DFT results

Calculations on the (051) surface of La2Th (Immm) with r2SCAN+rVV10 yield a WF of 3.22 eV.

Calculations on a (2 1 0)-oriented B2 TiRu surface with r²SCAN yield a WF of 3.93 eV.